{"formula": "triclinic ordered KSbS0.5TeSe0.5", "sg": "P1", "xc": "PET-OMat-S (machine-learned potential)", "modulus of rigidity (Hill average) [GPa]": 5.60, "modulus of elasticity (Hill average) [GPa]": 14.29, "ω_max(Γ) of the simulation cell [1/cm]": 317.5, "energy relative to the composition-weighted average of K2Sb2SSe3 and K2Sb2STe3 in their P1 forms [meV/atom]": 12.94, "Poisson's ratio (Voigt–Reuss–Hill average)": 0.276, "polycrystalline longitudinal elastic wave velocity vl [km/s]": 2.200}
{"formula": "monoclinic Mg3Zn2CdSe3Te3", "sg": "Cm", "xc": "PET-MAD-S 1.6 (machine-learned potential)", "modulus of rigidity (Hill average) [GPa]": 18.31, "modulus of elasticity (Hill average) [GPa]": 48.49, "ω_max(Γ) of the simulation cell [1/cm]": 272.1, "energy relative to the composition-weighted average of MgCdSeTe and MgZnSeTe in their R3m forms [meV/atom]": -2.000, "Poisson's ratio (Voigt–Reuss–Hill average)": 0.324, "polycrystalline longitudinal elastic wave velocity vl [km/s]": 3.944}
{"formula": "TiPtCu4", "sg": "F-43m", "xc": "PET-MAD-S 1.6 (machine-learned potential)", "modulus of rigidity (Hill average) [GPa]": 72.81, "modulus of elasticity (Hill average) [GPa]": 189.5, "C11 [GPa]": 255.0, "C12 [GPa]": 111.2, "C44 [GPa]": 73.44, "Poisson's ratio (Voigt–Reuss–Hill average)": 0.301}
{"formula": "monoclinic Ni2Cu3AlIn4", "sg": "Cm", "xc": "MACE-MPA-0 (machine-learned potential)", "modulus of rigidity (Hill average) [GPa]": 38.36, "modulus of elasticity (Hill average) [GPa]": 101.1, "ω_max(Γ) of the simulation cell [1/cm]": 300.2, "energy relative to the composition-weighted average of Ni2Cu3Al5 and Ni2Cu3In5 in their Cm forms [meV/atom]": 7.734, "Poisson's ratio (Voigt–Reuss–Hill average)": 0.318, "polycrystalline longitudinal elastic wave velocity vl [km/s]": 4.231}
{"formula": "cubic TaSi3Ge4", "sg": "P-43m", "xc": "PET-OMat-S (machine-learned potential)", "modulus of rigidity (Hill average) [GPa]": 27.07, "modulus of elasticity (Hill average) [GPa]": 71.75, "ω_max(Γ) of the simulation cell [1/cm]": 354.0, "energy relative to the composition-weighted average of SiGe and TaGe in their F-43m forms [meV/atom]": 119.5, "Poisson's ratio (Voigt–Reuss–Hill average)": 0.325, "polycrystalline longitudinal elastic wave velocity vl [km/s]": 4.590}
{"formula": "monoclinic YHf2Zr3N6", "sg": "C2/m", "xc": "SevenNet-l3i5 (machine-learned potential)", "modulus of rigidity (Hill average) [GPa]": 122.5, "modulus of elasticity (Hill average) [GPa]": 314.3, "Poisson's ratio (Voigt–Reuss–Hill average)": 0.283, "polycrystalline longitudinal elastic wave velocity vl [km/s]": 6.732, "polycrystalline shear wave velocity [km/s]": 3.702, "Debye temperature from elastic constants [K]": 530.1}
{"formula": "Mn3Al3SiGe2", "sg": "Fmm2", "xc": "DFT (r2SCAN)", "modulus of rigidity (Hill average) [GPa]": 136.0, "modulus of elasticity (Hill average) [GPa]": 323.9, "energy relative to the composition-weighted average of MnAlSi and MnAlGe in their I4mm forms [meV/atom]": 7.973, "Poisson's ratio (Voigt–Reuss–Hill average)": 0.191, "polycrystalline longitudinal elastic wave velocity vl [km/s]": 7.572, "polycrystalline shear wave velocity [km/s]": 4.680}
{"formula": "Cu2Sb-type MnAlGe", "xc": "PET-OMat-S (machine-learned potential)", "modulus of rigidity (Hill average) [GPa]": 60.89, "modulus of elasticity (Hill average) [GPa]": 156.2, "C11 [GPa]": 182.5, "C12 [GPa]": 110.2, "C13 [GPa]": 64.40, "C33 [GPa]": 235.3}
{"formula": "tetragonal ordered Li2TlI0.5Cl2.5", "sg": "I-42m", "xc": "MACE-MPA-0 (machine-learned potential)", "modulus of rigidity (Hill average) [GPa]": 5.31, "modulus of elasticity (Hill average) [GPa]": 14.34, "ω_max(Γ) of the simulation cell [1/cm]": 402.4, "energy relative to the composition-weighted average of Li2TlI3 and Li2TlCl3 in their P-4m2 forms [meV/atom]": 24.21, "Poisson's ratio (Voigt–Reuss–Hill average)": 0.350, "polycrystalline longitudinal elastic wave velocity vl [km/s]": 2.438}
{"formula": "monoclinic Ba2Sc2CuAgSe6", "sg": "Pm", "xc": "PET-OMat-S+D3(BJ) (machine-learned potential)", "modulus of rigidity (Hill average) [GPa]": 23.68, "modulus of elasticity (Hill average) [GPa]": 61.04, "ω_max(Γ) of the simulation cell [1/cm]": 257.7, "energy relative to the composition-weighted average of BaScCuSe3 and BaScAgSe3 in their P21/m forms [meV/atom]": 8.014, "Poisson's ratio (Voigt–Reuss–Hill average)": 0.289, "polycrystalline longitudinal elastic wave velocity vl [km/s]": 3.760}
{"formula": "monoclinic Co4Ni2Pt3Cu", "sg": "Cm", "xc": "PET-OMat-S (machine-learned potential)", "modulus of rigidity (Hill average) [GPa]": 77.89, "modulus of elasticity (Hill average) [GPa]": 206.3, "ω_max(Γ) of the simulation cell [1/cm]": 267.2, "energy relative to the composition-weighted average of Co4Ni5Cu and Co4Pt5Cu in their Cm forms [meV/atom]": -31.15, "Poisson's ratio (Voigt–Reuss–Hill average)": 0.324, "polycrystalline longitudinal elastic wave velocity vl [km/s]": 4.754}
{"formula": "tetragonal ordered AcOBr0.75Cl0.25", "sg": "I4mm", "xc": "MACE-MPA-0 (machine-learned potential)", "modulus of rigidity (Hill average) [GPa]": 29.36, "modulus of elasticity (Hill average) [GPa]": 75.74, "ω_max(Γ) of the simulation cell [1/cm]": 467.6, "energy relative to the composition-weighted average of AcOBr and AcOCl in their P4/nmm forms [meV/atom]": 3.301, "Poisson's ratio (Voigt–Reuss–Hill average)": 0.290, "polycrystalline longitudinal elastic wave velocity vl [km/s]": 3.636}
{"formula": "monoclinic InAlBP3", "sg": "Cm", "xc": "DFT (PBEsol)", "modulus of rigidity (Hill average) [GPa]": 53.99, "modulus of elasticity (Hill average) [GPa]": 136.1, "Poisson's ratio (Voigt–Reuss–Hill average)": 0.260, "polycrystalline longitudinal elastic wave velocity vl [km/s]": 6.714, "polycrystalline shear wave velocity [km/s]": 3.823, "Debye temperature from elastic constants [K]": 479.3}
{"formula": "monoclinic W3SeO12", "sg": "C2", "xc": "MACE-MPA-0 (machine-learned potential)", "modulus of rigidity (Hill average) [GPa]": 84.45, "modulus of elasticity (Hill average) [GPa]": 205.6, "ω_max(Γ) of the simulation cell [1/cm]": 982.7, "energy relative to the composition-weighted average of SeO3 and WO3 in their P6322 forms [meV/atom]": -4.583, "Poisson's ratio (Voigt–Reuss–Hill average)": 0.217, "polycrystalline longitudinal elastic wave velocity vl [km/s]": 5.657}
{"formula": "monoclinic MgAgInSeS2", "sg": "Cm", "xc": "PET-OMat-S (machine-learned potential)", "modulus of rigidity (Hill average) [GPa]": 15.07, "modulus of elasticity (Hill average) [GPa]": 40.96, "ω_max(Γ) of the simulation cell [1/cm]": 340.1, "energy relative to the composition-weighted average of MgAgInSe3 and MgAgInS3 in their Cm forms [meV/atom]": 11.85, "Poisson's ratio (Voigt–Reuss–Hill average)": 0.359, "polycrystalline longitudinal elastic wave velocity vl [km/s]": 4.042}
{"formula": "tetragonal VGa3", "sg": "I4/mmm", "xc": "PET-OMat-S (machine-learned potential)", "modulus of rigidity (Hill average) [GPa]": 65.87, "modulus of elasticity (Hill average) [GPa]": 165.4, "C11 [GPa]": 193.9, "C12 [GPa]": 106.2, "C13 [GPa]": 53.60, "C33 [GPa]": 203.4}
{"formula": "monoclinic ordered Mg0.25Zn0.75WN2", "sg": "C2/m", "xc": "PET-OMAD-S (machine-learned potential)", "modulus of rigidity (Hill average) [GPa]": 106.7, "modulus of elasticity (Hill average) [GPa]": 282.5, "ω_max(Γ) of the simulation cell [1/cm]": 744.7, "energy relative to the composition-weighted average of MgWN2 and ZnWN2 in their P63/mmc forms [meV/atom]": -4.170, "Poisson's ratio (Voigt–Reuss–Hill average)": 0.324, "polycrystalline longitudinal elastic wave velocity vl [km/s]": 6.003}
{"formula": "rutile TiO2", "xc": "hybrid DFT (HSE06)", "modulus of rigidity (Hill average) [GPa]": 126.6, "modulus of elasticity (Hill average) [GPa]": 323.3, "C11 [GPa]": 302.4, "C12 [GPa]": 195.2, "C13 [GPa]": 172.1, "C33 [GPa]": 541.3, "observed": "shear modulus = 111 GPa (rutile), Young's modulus = 283 GPa (rutile, ceramic), C11 = 269 GPa (rutile, 298 K), C12 = 177 GPa (rutile, 298 K), C13 = 148 GPa (rutile), C33 = 484 GPa (rutile, single crystal, 293 K)"}
{"formula": "AuBiAs", "sg": "P213", "xc": "PET-MAD-S 1.6 (machine-learned potential)", "modulus of rigidity (Hill average) [GPa]": 22.21, "modulus of elasticity (Hill average) [GPa]": 60.74, "C11 [GPa]": 108.4, "C12 [GPa]": 60.08, "C44 [GPa]": 21.01, "Poisson's ratio (Voigt–Reuss–Hill average)": 0.367}
{"formula": "CoCuO3", "sg": "R-3", "xc": "CHGNet 0.3.0 (machine-learned potential)", "modulus of rigidity (Hill average) [GPa]": 25.27, "modulus of elasticity (Hill average) [GPa]": 71.03, "C11 [GPa]": 180.7, "C12 [GPa]": 113.8, "C13 [GPa]": 97.21, "C33 [GPa]": 154.4}
{"formula": "tetragonal Hf5Fe4Zn", "sg": "P4/mmm", "xc": "DFT (PBEsol)", "modulus of rigidity (Hill average) [GPa]": 74.99, "modulus of elasticity (Hill average) [GPa]": 196.2, "C11 [GPa]": 302.1, "C12 [GPa]": 111.5, "C13 [GPa]": 112.0, "C33 [GPa]": 260.3}
{"formula": "orthorhombic Y2Cu2Ga", "sg": "Immm", "xc": "PET-OMAD-S (machine-learned potential)", "modulus of rigidity (Hill average) [GPa]": 25.88, "modulus of elasticity (Hill average) [GPa]": 70.08, "Poisson's ratio (Voigt–Reuss–Hill average)": 0.354, "polycrystalline longitudinal elastic wave velocity vl [km/s]": 4.172, "polycrystalline shear wave velocity [km/s]": 1.983, "Debye temperature from elastic constants [K]": 249.3}
{"formula": "La9Ga4", "sg": "I4/m", "xc": "SevenNet-l3i5 (machine-learned potential)", "modulus of rigidity (Hill average) [GPa]": 7.73, "modulus of elasticity (Hill average) [GPa]": 21.29, "C11 [GPa]": 37.33, "C12 [GPa]": 28.55, "C13 [GPa]": 21.64, "C33 [GPa]": 40.83}
{"formula": "tetragonal Sc5RhIn4", "sg": "P4/mmm", "xc": "PET-OMat-S (machine-learned potential)", "modulus of rigidity (Hill average) [GPa]": 35.80, "modulus of elasticity (Hill average) [GPa]": 92.35, "C11 [GPa]": 110.0, "C12 [GPa]": 49.31, "C13 [GPa]": 63.15, "C33 [GPa]": 88.06}